Calculated properties

Within HSE06, a Si atom (bonded to 4 C at 1.88 to 1.90 Å; 6.8 Å into the 4H-SiC from the interface) in a stack of SiO2 (nitrided) on SiC (4H polytype, (11-20) plane) (remark: one small model of the interface) is found to have an IAO atomic charge of silicon in the electronic ground state of 1.05 e.
A Si atom (bonded to 2 O at 1.64 to 1.65 Å and 2 Si at 2.32 to 2.34 Å; 0.7 Å from the defect's centre; 0.9 Å into the Si from the interface) at a regular Si-Si bond with added H (charge 0; spin moment 1 μB; 0.5 Å into the Si from the interface) in a stack of SiO2 on (001) silicon (model 3) was studied in HSE06 (remark: one small model of the interface; the passivant doesn't stay bonded at the defect; the named bond stays whole, and another breaks), where its IAO atomic charge of silicon in the electronic ground state equals 1.04 e.
Within HSE06, a Si atom (bonded to 2 O at 1.59 to 1.62 Å and 2 N at 1.73 Å; bonded to the added O; 3.5 Å into the amorphous Si2N2O from the interface) at a Si dangling bond (backed by two N and one O) with added OH (charge 0; 3.9 Å into the amorphous Si2N2O from the interface) in a stack of Si2N2O-covered Si(001) (remark: one small model of the interface) is found to have an IAO atomic charge of silicon in the electronic ground state of 1.65 e.
Within HSE06, a Si atom (bonded to 4 O at 1.60 to 1.64 Å; 6.4 Å into the amorphous SiO2 from the interface) in a stack of Hf0.5Zr0.5O2 (orthorhombic, (100) orientation) on SiO2 (amorphous) (remark: one small model of the interface; the alloy is an ordered stand-in) is found to have an IAO atomic charge of silicon in the electronic ground state of 1.83 e.